Computed values

crystal  symmetry  system  method  remark  ⁷³Ge isotropic HF parameter a [MHz]  ⁷³Ge axial hyperfine parameter b (defined by A∥ = a + 2b) [MHz]
Ge  -  Y substitutional, at the measured lattice, charge 0, spin 1/2, about C3v symmetry, nucleus: Ge with 3 Ge at 2.41 to 2.61 Å and 1 Y at 2.69 Å, 3.51 Å from the atom with the most spin, mean of 3 alike  HSE06  this charge is never the stable one; probably depends on the cell's size; sensitive to the k-mesh; the isotropic part lacks core polarization  -21.9  -3.03
rutile GeO2  -  substitutional Rh impurity at the Ge site, charge 0, spin 1/2, about D2h symmetry, nucleus: Ge with 6 O at 1.86 to 1.91 Å, 3.45 Å from the atom with the most spin, mean of 4 alike  PBEsol on HSE06 geometries  the isotropic part lacks core polarization  2.09  -0.01
AlN  -  substitutional Be impurity at the Al site neighboring a substitutional Ge impurity at the Al site, charge +1, spin 1/2, about C1 symmetry, nucleus: Ge with 4 N at 1.87 to 1.88 Å, part of the defect, 3.75 Å from the atom with the most spin  r²SCAN on HSE06 geometries  the isotropic part lacks core polarization  0.65  -0.06
zincblende Si0.5Ge0.5  F-43m  substitutional Ir impurity at the Si site, an ordered alloy, charge 0, spin 1/2, about C3v symmetry, nucleus: Ge with 4 Si at 2.40 to 2.41 Å, 6.13 Å from the atom with the most spin, mean of 3 alike  PBEsol on HSE06 geometries  the isotropic part lacks core polarization  -13.9  -0.60